Simulation summary

LAK run on PtNi3GeSi3 in Pm finished: mean density of states in a window of roughly ±0.2 eV centred on E_F = 0.271 states/eV per atom
PBEsol run on rhombohedral SnPbSTe in R3m, No. 160, at the lattice parameters of HgPbSTe finished: mean nearest-neighbor separation = 2.681 Å, average distance from the Sn site to its 4 nearest neighbors = 2.746 Å